First-principles data

We ran optB86b-vdW on r2SCAN geometries on Co interstitial migration in Mo3Si (trimolybdenum silicide) in Pm-3n (remark: not checked against measurements) and found that its migration energy for three-dimensional diffusion is 0.75 eV and its transition-state solution energy of Co, highest saddle, vs. elemental bulk Co is 5.01 eV.
When vacancy-assisted Ir migration in ZrN (zirconium(III) nitride) in Fm-3m (N-site substitutional–vacancy pair, vacancy also on the N site) is calculated with RPBE on r2SCAN geometries (remark: not checked against measurements; activation energies built on it missed their lab check), the migration energy for three-dimensional diffusion is 3.09 eV and the E_saddle,max (solute hops) − E_min (solute–vacancy pair) is 2.44 eV.
When diffusion of the interstitial C along the (110) twin boundary in MnP-type NiSi is calculated with RPBE (remark: not checked against measurements), the migration energy along [001] is 1.20 eV, the migration energy along [1-10] is 1.20 eV, the lowest activation energy for migration along the boundary minus that in the bulk is 0.30 eV and the migration barrier in the easiest direction minus the bulk's, plus the segregation energy is -0.36 eV.
When vacancy-assisted Os migration in Rh (elemental rhodium) in Fm-3m (Rh-site substitutional–vacancy pair, vacancy also on the Rh site) is calculated with RPBE on r2SCAN geometries (remark: not checked against measurements), the migration energy for three-dimensional diffusion is 2.42 eV, the E_saddle,max (solute hops) − E_min (solute–vacancy pair) is 2.42 eV and the Eb(solute–vacancy), with Eb > 0 for attraction is 0.03 eV.
When vacancy-assisted Hf migration in Os (osmium) in P63/mmc (Os-site substitutional–vacancy pair, vacancy also on the Os site) is calculated with optB86b-vdW on r2SCAN geometries (remark: not checked against measurements), the migration barrier within the (001) plane is 3.03 eV, the upper bound on the 3D migration barrier is 3.14 eV, the E_saddle,max (solute hops) − E_min (solute–vacancy pair) is 1.60 eV and the Eb(solute–vacancy), with Eb > 0 for attraction is 0.36 eV.
When vacancy-assisted Sn migration in W (wolfram) in Pm-3n (W-site substitutional–vacancy pair, vacancy also on the W site) is calculated with r2SCAN (remark: not checked against measurements), the migration energy for three-dimensional diffusion is 3.46 eV, the E_saddle,max (solute hops) − E_min (solute–vacancy pair) is 1.48 eV and the Eb(solute–vacancy), with Eb > 0 for attraction is 0.88 eV.
When vacancy-assisted Sc migration in Ti (titanium) in P63/mmc (Ti-site substitutional–vacancy pair, vacancy also on the Ti site) is calculated with PBEsol on r2SCAN geometries (remark: not checked against measurements; a structure wasn't relaxed in its final electronic state), the migration energy for three-dimensional diffusion is 0.57 eV, the E_saddle,max (solute hops) − E_min (solute–vacancy pair) is 0.23 eV and the Eb(solute–vacancy), with Eb > 0 for attraction is 0.16 eV.
When diffusion of the Mo vacancy along the coincidence interface of tetragonal MoSi2(110) with Si-terminated 3C-SiC(111) (lattices matched 4:9 by surface cells, in-plane rotation 0.1°, SiC lattice strained to fit by -2% and -2.3%) is calculated with r2SCAN (remark: this method missed its lab check; an idealized interface), the migration energy along [-111] is 3.71 eV, the in-plane diffusion barrier normal to [-111] is 3.71 eV, the lowest activation energy for migration along the boundary minus that in the bulk is -2.19 eV and the migration barrier in the easiest direction minus the bulk's, plus the segregation energy is -3.84 eV.
We ran optB86b-vdW on r2SCAN geometries on Ga interstitial migration in Ti2AlN in P63/mmc (remark: not checked against measurements) and found that its migration barrier within the (001) plane is 0.15 eV, its upper bound on the 3D migration barrier is 8.10 eV and its transition-state solution energy of Ga, highest saddle, vs. elemental bulk Ga is 1.78 eV.
When Rh interstitial migration in TiSi2 (titanium disilicide) in Cmcm (axes a < c < b) is calculated with PBEsol on r2SCAN geometries (remark: not checked against measurements), the migration barrier within the (010) plane is 3.10 eV, the upper bound on the 3D migration barrier is 4.42 eV and the transition-state solution energy of Rh, highest saddle, vs. elemental bulk Rh is 3.70 eV.
When diffusion of the pair of substitutional Cl and a vacancy on N sites along the Σ7 (21-30) twin boundary in WC-type TaN is calculated with PBEsol (remark: not checked against measurements), the migration energy along [0001] is 3.71 eV and the migration energy along [4-510] is 6.09 eV.
We ran PBEsol on diffusion of the pair of substitutional S and a vacancy on Al sites along the Σ5 (310)[001] symmetric tilt grain boundary in CsCl-type IrAl (remark: not checked against measurements; a path might leave an antisite behind) and found that its migration energy along [1-30] is 4.69 eV, its lowest activation energy for migration along the boundary minus that in the bulk is -0.28 eV and its migration barrier in the easiest direction minus the bulk's, plus the segregation energy is -2.30 eV.